[TM] C6H8In2O4 (P-1): calculated band gap = 3.19 eV
[HLE17] Ba2AgSbO6 (I4/m), +2.4% uniaxial strain along [001]: calculated band gap = 0.94 eV
[DFT-HSE06] Ga4AsBi3 (R3m): calculated band gap = 0.00 eV
[HSE06+D3] C6H12 (P21/c), at 2 GPa: calculated band gap = 8.33 eV